{"formula": "CuC2N3", "sg": "Cmcm, #63", "case": "substitutional Ir impurity at the Cu site (Ir_Cu), 1 out of 6", "xc": "r2SCAN+D3(BJ)-ATM", "theoretical largest gap near EF [eV]": 0.909, "theoretical E_LUMO − E_HOMO [eV]": 0.237}
{"formula": "PdCu4Sb", "sg": "F-43m, #216", "case": "substitutional Li impurity at the Cu site (Li_Cu), 1 out of 16", "xc": "HSE06", "mean density of states in a window of roughly ±0.4 eV centred on EF [states/eV per atom]": 0.338}